Computed values

## Al2InB3N6 (Cm, #8)
MACE-MPA-0 (machine-learned potential) results
volume: 10 Å3/atom